We ran r2SCAN ΔSCF on r2SCAN+rVV10 geometries on a C atom (in C2F3O2; bonded to 2 O and C) of reacted CF3COOH (split into C2F3O2 (on Hf) and H (on O)) on hydroxylated monoclinic HfO2(-111), with 2.3 terminal OH and 2.3 bridging OH per nm² (coverage 0.76 per nm²) (remark: its lab check passed, but had no case like this; other products may be lower; less sure, as electrons probably drifted into a level that the hole pulls down) and found that its C 1s XPS binding energy referred to the vacuum level of the surface before adsorption and calibrated to a single measured peak is 294.29 eV.